ScNi2B2 (space group #15) | r2SCAN | shortest B–B bond length: 1.71 Å | shortest Ni–B distance: 1.96 Å | shortest Sc–B distance: 2.58 Å